Computed values

Task: estimate the r²SCAN result for Sn substituting for Al (site 1 of 2) in Ba2Al3 (space group P-1) (1 in 18).
Answer: near-Fermi-level density of states (DOS, window half-width ≈ 0.4 eV) 0.547 states/eV per atom

Q: What does SevenNet-0 (machine-learned potential) give for Hf₃Zr₂C₂N₃ (space group I4mm)?
A: The mean atomic volume is 12.3 Å^3/atom.

Q: What does r²SCAN give for CuGe2As3 (space group Imm2)?
A: The mean atomic volume is 22.0 Å^3/atom.

Task: estimate the r²SCAN result for Cd substituting for Lu in Lu2C3N6 (space group R-3c) (1 in 8).
Answer: cell parameter a 6.249 angstrom, lattice parameter c 29.59 angstrom, doped-site bond distance d_avg, averaged over the 6 nearest neighbours 2.361 angstrom and change in cell volume per atom -0.163 %

Task: estimate the vdW-DF-C09 result for MnCl₄ (manganese tetrachloride) (space group C2/c).
Answer: maximum site-projected spin moment 2.713 μB

Task: estimate the LC-ωPBE result for TiS₃ (titanium trisulfide) (space group P2₁/m).
Answer: computed largest gap near EF 5.809 eV and computed E_gap (HOMO-LUMO) 5.809 eV
Experiment gives it a band gap of 1.3 eV.

Q: What does HSE06 give for ZnSe (zinc selenide) (space group Pmmn)?
A: The computed smallest direct gap is 2.314 eV.
When ZnSe (cubic, F-43m) is measured, the band gap is 2.8 eV.

Task: estimate the PBEsol result for a neutral H interstitial in Sr2CoO2Cl2 (space group I4/mmm) (35-atom cell, from the pure elements).
Answer: defect formation energy 0.80 eV

Q: What does vdW-DF give for a (112̄0)-oriented Sr₂ScBiO₆ surface (space group R3̄) (8.7 Å slab)?
A: The E_vac − E_CBM is 4.44 eV.

Q: What does LDA give for an In atom occupying a Sn lattice site in Ca₆Sn₂NS (space group Fm3̄m) (1 in every 8 substituted)?
A: The near-Fermi-level density of states (DOS, window half-width ≈ 0.4 eV) is 0.489 states/eV per atom.

Task: estimate the optB88-vdW result for Cu₂HfS₃ (space group P2₁/m).
Answer: mh* (harmonic average over directions) 0.539 m0

Q: What does vdW-DF3-opt2 give for the (110) surface of Ca5Ga (space group P4/mmm) (7.9 Å film)?
A: The near-Fermi-level density of states (DOS, window half-width ≈ 0.2 eV) is 1.125 states/eV per atom.

Task: estimate the PBEsol result for a sheet of ScSb5Se6Te3 (remark: doubtful).
Answer: ionization potential (IP) 4.76 eV

Q: What does PBEsol give for V₂Al₃ (space group C2/m)?
A: The mean atomic volume is 14.3 Å^3/atom.

Q: What does TM give for a Li atom occupying a Ca lattice site (6-fold site) in Ca₅Ir₃O₁₂ (space group P6̄2m) (1 in every 10 substituted)?
A: The near-Fermi-level density of states (DOS, window half-width ≈ 0.4 eV) is 0.590 states/eV per atom.

Q: What does r²SCAN give for a (010)-oriented TiCoSi surface (space group P2₁/m) (7.3 Å slab) (remark: doubtful: it includes the strain energy of another functional's geometry)?
A: The E_surf is 2.75 J/m².

Q: What does PBEsol give for Sr₂PdAuZn₂ (space group Pmc2₁)?
A: The near-Fermi-level density of states (DOS, window half-width ≈ 0.4 eV) is 0.504 states/eV per atom, the maximum zone-centre vibrational frequency of the computational cell is 159.3 1/cm and the E_mix (ref. SrPdZn and SrAuZn, both Pnma) is 2.210 meV per atom.

Task: estimate the PBEsol result for a (110)-oriented TiAu₃Zn₂ surface (space group P4/mmm) (4.3 Å slab).
Answer: net magnetic moment μ 0.22 μB per atom

Q: What does r²SCAN give for a (110)-oriented ScHfCuGa surface (space group F4̄3m) (4.6 Å slab) (remark: doubtful)?
A: The net magnetic moment μ is 0.27 μB per atom.

Task: estimate the rVV10 result for a Ta atom occupying a vanadium lattice site in 1T-vanadium disulfide (1 in every 9 substituted).
Answer: energy of substitution -0.59 eV

Q: What does PBEsol give for a (010)-oriented TaRh₂ surface (space group Cmmm) (11.9 Å slab)?
A: The E_surf is 2.95 J/m².

Q: What does r²SCAN give for ZrNb₂C₃ (space group Immm)?
A: The cell parameter a is 3.219 angstrom, the lattice parameter b is 4.553 angstrom and the lattice parameter c is 9.654 angstrom.

Q: What does PBEsol give for a (100)-oriented W₂CoPt surface (space group I4/mmm) (5.6 Å slab) (remark: doubtful)?
A: The near-Fermi-level density of states (DOS, window half-width ≈ 0.2 eV) is 1.120 states/eV per atom.

Task: estimate the LDA result for a (101)-oriented Y₃AgZn₂ surface (space group P4/mmm) (10.1 Å slab).
Answer: near-Fermi-level density of states (DOS, window half-width ≈ 0.2 eV) 0.995 states/eV per atom